gas-phase reaction WOBr4 + H2 → W(O)HBr3 + HBr by transition-state theory on r2SCAN-D4//PBE0-D3(BJ) (remark: not checked against measurements) -> log10 of the pseudo-first-order rate constant in s⁻¹ at 100 Pa of co-reactant and 200 °C -7.4, log10 of the pseudo-first-order rate constant in s⁻¹ at 100 Pa of co-reactant and 300 °C -5.4, log10 of the pseudo-first-order rate constant in s⁻¹ at 100 Pa of co-reactant and 400 °C -4.1
clean Ru(0001) surface, reaction Hf(MeCp)2Me(OMe) → Hf(MeCp)2(OMe)* + Me* (Hf(MeCp)2Me(OMe) = methoxo(methyl)bis(methylcyclopentadienyl)hafnium) at a full inhibitor layer of 3-hexyne (bound by hexyne → C6H9* + ½ H2; 3.2 per nm²), lateral cell area 1.57 nm², under 10 Pa of gas by transition-state theory on optB88-vdW//r2SCAN+rVV10 (remark: not checked against measurements; a product has no bond to the surface, and might desorb; an unconfirmed saddle; the product can fall back, so it assumes a further step that takes 1 s; with estimated vibrations) -> common logarithm of the net per-site reaction rate in s⁻¹ at 150 °C, competition from other reactions ignored -23.1, common logarithm of the net per-site reaction rate in s⁻¹ at 250 °C, competition from other reactions ignored -19.8, common logarithm of the net per-site reaction rate in s⁻¹ at 350 °C, competition from other reactions ignored -19.0